DFT results

crystal & space group & method & remark & ΔH_mix relative to Rb2TiBr6 (Fm-3m) and Rb2TiCl6 (Fm-3m) [meV/atom] \\
\hline
Rb2TiBr2Cl4 & I4/mmm & B3PW91 & doubtful: it includes the strain energy of another functional's geometry & 1.362 \\